DFT results

[r2SCAN+rVV10] the coincidence interface of W(001) with TiN(001), matched at 8:9 surface cells, rotated by 45°, TiN strained by -0.2% and -0.2% (remark: not checked against measurements; an idealized interface; a lower structure may exist; its electronic or magnetic state is unsure): work of separation between the interfacial W layer and the rest of the W = 6.31 J/m^2